r2SCAN ΔSCF on r2SCAN+rVV10 geometries run on clean monoclinic HfO₂(1̄11) slab, C atom (bonded to H and 2 C; one of 2 alike) of intact adsorbed thiophene, adsorption density 0.76 nm⁻² (remark: not checked against measurements) finished: core-level C 1s binding-energy shift (relative to C bonded to H and 2 C in gaseous thiophene) = -0.15 eV, initial-state part of the C 1s shift (relative to C bonded to H and 2 C in gaseous thiophene) = 1.07 eV, final-state (screening) part of the C 1s shift (relative to C bonded to H and 2 C in gaseous thiophene) = -1.22 eV
DFT-r2SCAN run on amorphous In-Ga-O with In:Ga = 1:1, O atom (bonded to 1 In and 3 Ga; to 1 In and 2 Ga without the defect; 2.96 Å from the defect) at interstitial H (charge -1; as H on metal; nearest metals In at 1.8 Å, In at 2.1 Å, Ga at 2.7 Å, In at 3.2 Å and Ga at 3.4 Å) (remark: such values missed their lab check; a learned potential made the glass; usually not the lowest form at this charge; includes a lasting rearrangement of the glass) finished: ¹⁷O NMR quadrupolar coupling parameter C_Q = 1.58 MHz, quadrupolar asymmetry parameter η_Q = 0.29
DD-PBE0 on HSE06 geometries run on wurtzite gallium nitride, indium–manganese defect pair (InGa–MnGa), charge +1, spin 3/2, about C1 symmetry, nucleus: Ga with 4 N at 1.93 to 1.99 Å, 3.21 Å from the atom with the most spin (remark: the isotropic part lacks core polarization) finished: isotropic hyperfine parameter a(⁶⁹Ga) = 24.2 MHz, ⁶⁹Ga anisotropic hyperfine parameter b (A∥ = a + 2b) = 2.09 MHz
r2SCAN+rVV10 run on polar orthorhombic (Pca21) Hf0.5Zr0.5O2 with Be on 3.12% of the cation sites and compensating vacancies on 1.56% of the O sites, (001) film at +2% biaxial strain, one quasi-random Zr16Hf15BeO63 cell, lowest unconstrained path found for polarization reversal in 32 formula units (remark: not checked against measurements; the path passes a structure below both polar states) finished: ferroelectric switching energy barrier = 15.2 meV per formula unit
r2SCAN+rVV10 on rescaled r2SCAN geometries run on WSi2 [I4/mmm], F trapped at a vacancy of Si, F next to 1 W and 4 Si, including the vacancy's formation, F taken from HF with release of H2, removed Si referred to the pure element (remark: not checked against measurements; vacancy energies converge slowly with the cell's size in this crystal) finished: E_sol (no ZPE) = 3.33 eV, ZPE-corrected solution energy (ZPE from r2SCAN) = 3.26 eV
r2SCAN+rVV10//rev-vdW-DF2 run on adsorbed CH₃O on Rh(111) with preadsorbed O at 11.9 atoms/nm², simulation cell of 1.01 nm² in the surface plane (remark: the same calculation in rev-vdW-DF2 missed its lab check on clean surfaces; the slab's lower magnetic state isn't used) finished: ΔE_f (vs. CH₄(g), H₂O(g), H₂(g)) = 1.62 eV, change in adsorption energy relative to the clean surface (positive = weaker binding) = 0.82 eV
ωB97M-V/SMD//B3LYP-D4 run on second transition state in the aqueous cleavage of the Si-O bond of Si(OH)3-OH by water (helped by ethylenediamine), 3 further explicit waters, etchant at 1 mol/L, associative path; at this point: Si-O breaks and 2 H transfers finished: Wiberg bond index (WBI) for the Si-O bond to the departing group = 0.28, IAO atomic charge at the Si centre = 1.87 e, q_IAO(leaving O) = -0.79 e
r2SCAN+rVV10 run on amorphous Si4O5N2, reaction Si-O + H2 → Si-H + H-O of one molecule with one Si-O bond, at one 1.65 Å bond picked for a low transition state and for a low product, with the attacked Si bonded to 2 O and 2 N, and the leaving O to 2 Si at an angle of 91° to the bond, with the molecule beside it, before it reacts (remark: a learned potential made the glass) finished: QTAIM charge of the attacked Si center = 3.12 e, Bader charge of the leaving oxygen = -1.62 e, Bader charge of the molecule-derived attacking H = -0.03 e, net atomic charge of the transferred H from Bader analysis = 0.04 e
r2SCAN on r2SCAN+rVV10 geometries run on unsupported (101̄0) film of hexagonal (P-3m1) La₂O₃, 4 cation layers thick, hkl for a 3.9 × 3.9 × 6.1 Å cell, 2×1 in-plane cell, +5 H₂O per face per 48 Å² (remark: not checked against measurements) finished: energy referenced to the hexagonal bulk (P-3m1) and free H₂O at 0 K = -410.2 meV per cation
HISS run on interstitial hydrogen near the interface of nitridated SiO₂ on 4H-polytype SiC(112̄0), 1.4 Å inside a-SiO₂ from interface 1, coordinated by 1 N (q = +1) or 1 Si (q = -1) (remark: one site in one model; a metastable level in HSE06; the H stays a proton, with its electrons on the stack's own atoms; the same calculation in HSE06 missed its lab check) finished: (0/-1) charge transition level above the VBM of 4H-SiC = 2.15 eV
optB86b-vdW on r2SCAN geometries run on iridium oxide (IrO₂) [P4₂/mnm, tetragonal], zinc at the iridium position (ZnIr) (remark: not checked against measurements) finished: Zn impurity formation energy, referenced to bulk Zn and bulk Ir = -1.03 eV
DFT-HSE06 run on beta-gallium oxide, cadmium at the gallium position (CdGa), Ga site with 6 O ligands, mean bond length 2.00 Å, net spin moment 1 μB when the charge is 0 and 0 μB when it is -1 (remark: such values missed their lab check) finished: lattice relaxation energy in charge state 0, starting from the relaxed structure of charge state -1 = 0.67 eV, HR factor, q = 0, starting at the q = -1 geometry = 15, ħω_eff, charge state q = 0, along the 0/-1 configuration coordinate = 34 meV, lattice relaxation energy in charge state -1, starting from the relaxed structure of charge state 0 = 0.79 eV, HR factor, q = -1, starting at the q = 0 geometry = 16, ħω_eff, charge state q = -1, along the 0/-1 configuration coordinate = 39 meV
DFT-r2SCAN run on near-interfacial C DB (three back bonds to Si) with added H in a stack of Al₂O₃ on (0001)-face 4H-SiC, depth 1.0 Å in the 4H-SiC, Al₂O₃ on C-face (0001̄), interface 2 (remark: one site in one model; shallow levels aren't counted; a lower structure may be missing; a lower state of another sort isn't counted) finished: stable charge state q for all Fermi levels in the 4H-SiC gap = 0.00 e
DFT-r2SCAN run on gallium arsenide (GaAs) [F4̄3m, cubic], Au substituting for Ga at an undissociated screw dislocation, Burgers vector 1/2⟨110⟩, line along ⟨110⟩, core structure: glide set, reconstructed with a double period, one defect per 16.0 Å of line (remark: not checked against measurements) finished: charge transition level ε(0/-1) at the dislocation core, relative to the bulk VBM = 0.54 eV, Fermi level above the bulk VBM at which the defect in the bulk changes between charge states +1 and 0 = 0.02 eV, Fermi level above the bulk VBM at which the defect in the bulk changes between charge states 0 and -1 = 0.27 eV, Fermi level above the bulk VBM at which the defect in the bulk changes between charge states -1 and -2 = 0.57 eV
r2SCAN molecular dynamics run on bare InP(110) slab, recoil ejection of P from the surface, θ = 50° from the outward normal, φ random over open azimuths, P with 3 P-In surface bonds sitting 0.01 Å beneath the highest atom, E_R = 6.967 eV, 1.47 nm² cell, T = 0 K, one trajectory finished: restoring force F acting on the recoiling P atom at 12.78 fs = -0.47 eV/Å, restoring force F acting on the recoiling P atom at 24.53 fs = 0.41 eV/Å, restoring force F acting on the recoiling P atom at 37.75 fs = 1.75 eV/Å, restoring force F acting on the recoiling P atom at 50.39 fs = 1.64 eV/Å, restoring force F acting on the recoiling P atom at 67.21 fs = 1.24 eV/Å, restoring force F acting on the recoiling P atom at 92.42 fs = 0.69 eV/Å
RPBE//rev-vdW-DF2 run on CH₂CHCH₂* → CH₂CHCH* + H* over Ni-terminated δ-Ni₂Si(100) (axes b < a < c) in the presence of 11.5 Si per nm², simulation cell of 1.05 nm² in the surface plane (remark: not checked against measurements; the surface itself rearranges; the layer rearranges into a higher form than its reference, and a lower one may exist) finished: reaction energy with each species adsorbed separately = 0.29 eV
TASK on r2SCAN+rVV10 geometries run on F-doped 2H-WSe₂ (P63/mmc) with 1% of Se sites substituted (3.2×10²⁰ cm⁻³), 3D bulk layered phase, charge-neutral ordered dopants, undoped r2SCAN+rVV10 cell, dopant site with only a mirror plane (m), no spin-orbit (remark: not checked against measurements; another form is close in energy, and other methods may prefer it) finished: K→H conduction valley energy at fraction 0.25 relative to the conduction band edge (undoped host) = 0.186 eV, doped-minus-undoped energy of the conduction valley at 0.25 of the way from K to H relative to the conduction band edge = -0.040 eV, energy depth of the K valence valley under the valence band edge, undoped host = 0.222 eV, shift on doping of the K hole-valley depth below the valence band maximum = 0.003 eV
DD-PBE0 on HSE06 geometries run on monoclinic zirconia, calcium–titanium defect pair (CaZr–TiZr), charge state -1, total spin 1/2, approximate point group C1 (remark: this charge is never the stable one) finished: total spin population on the Ca atoms = 0.01 electrons, total spin population on the O atoms = 1.04 electrons, total spin population on the Ti atoms = -0.02 electrons, total spin population on the Zr atoms = -0.02 electrons
harmonic transition-state theory on RPBE//rev-vdW-DF2 run on reaction HCOOH* → HCO* + OH* on Ru(0001) precovered with 3.1 Me-amd per nm², 1.59 nm² cell, Me-amd: N,N'-dimethylacetamidinate (remark: the reactant is unbound in this method, so this means little) finished: log₁₀ of the forward rate constant k_f (s⁻¹) at 200 °C = -0.8, log₁₀ of the forward rate constant k_f (s⁻¹) at 300 °C = 1.3, log₁₀ of the forward rate constant k_f (s⁻¹) at 400 °C = 2.8
binary-encounter-Bethe (BEB) theory on Hartree-Fock orbitals with an ωB97M-V threshold run on gaseous SO2F, name: fluorodioxosulfur (remark: this method missed its lab check) finished: maximum total electron ionization cross section σ_max = 5.58 Å²
B3LYP-D4/C-PCM with no outer waters run on [WF₄(H₂O)₂]⁰(aq), spin-1 octahedral complex finished: O–H bond length for the most positively charged H = 0.974 Å, zero-point energy = 151.6 kJ mol⁻¹, CN(W) = 6
LAK on r2SCAN geometries run on amorphous In-Ga-Zn-O (In:Ga:Zn = 1:4:1), Ga atom (bonded to 5 O; 3.66 Å from the defect) at interstitial H (charge +1; as a hydroxyl; nearest metals Ga at 2.4 Å, Ga at 2.4 Å, Ga at 2.8 Å, Zn at 3.0 Å and Ga at 3.1 Å) (remark: such values missed their lab check; a learned potential made the glass) finished: NQCC C_Q for Ga-71 = 19.2 MHz
DFT-r2SCAN run on Nb4N3 [I4/mmm], O migration by the interstitial mechanism, at rest O takes a site of N and pushes that atom out, at the highest saddle for diffusion within the (001) plane, O next to 6 Nb, host N displaced off the lattice sites finished: O Bader charge = -1.38 e, O Bader volume = 9.9 Å³
HSE06 ΔSCF on r2SCAN+rVV10 geometries run on bare bixbyite In2O3(111), C atom (bonded to 2 H, N and C; C-N 1.48 Å, C-C 1.52 Å) of intact adsorbed Hf(NEtMe)4, coverage 0.56 per nm² (remark: not checked against measurements) finished: C 1s XPS peak shift in binding energy, referenced to C with bonds to 2 H, N and C in Hf(NEtMe)4 vapour = 0.32 eV